r2SCAN+rVV10 predicts that the (001) surface plane of Pa2GeO6 (P-1) has a valence band maximum below the vacuum level of 5.8 eV.